{"compound": "Hf3V3Ag4 intermetallic", "space_group": "Amm2", "method": "LDA", "remark": "doubtful: it includes the strain energy of another functional's geometry", "ΔE_mix vs. I4/mmm V3Ag2 and I4/mmm Hf3Ag2 [meV atom⁻¹]": -11.51}